Computed values

subsurface interstitial H under the Si-terminated NiSi2(111) surface, 2.0 H atoms/nm², most stable site 2.58 to 5.16 Å deep
functional: RPBE on rescaled rev-vdW-DF2 geometries
remark: the same calculation in rev-vdW-DF2 missed its lab check on pure metals
hydrogen absorption energy E_abs referenced to gas-phase 1/2 H2 (negative values are exothermic): 1.66 eV
relative energy vs. surface H: 1.88 eV